Calculated properties

Task: estimate the DFT-LDA result for SrScAgSeTe2 (Cmcm).
Answer: calculated band gap 0.46 eV